Computed values

We ran PBEsol on r²SCAN+rVV10 geometries on a free-standing (0001) film of 7 cation layers cut from wurtzite (P63mc) ZnO (2×2 cell, with 2 × (OH⁻ added on the positive face and H⁺ added on the negative face), doped with 1 Ga for Zn and 1 N for O per 36 Å² cell, dopants in the outermost cation layer at the polarization's positive face) (remark: the same calculation in r2SCAN+rVV10 missed its lab check) and found that its segregation energy from the film's middle (negative if favorable) is -0.352 eV per Ga.